Computed values

At the r2SCAN meta-GGA level, V(Ti)^0 (3-fold site) in hexagonal C2MoSiTi2 (P-6m2) (48 atoms per supercell) shows an average nearest-neighbor outward relaxation at the defect site of 0.057 angstrom and a largest displacement of a host atom of 0.129 angstrom.

At the r2SCAN meta-GGA level, V(Fe)^0 (next to 4 Fe and 8 Ni) in tetragonal Fe3Ni4Pt (I4/mmm) (32 atoms per supercell) shows an average nearest-neighbor outward relaxation at the defect site of -0.019 angstrom and a largest displacement of a host atom of 0.069 angstrom.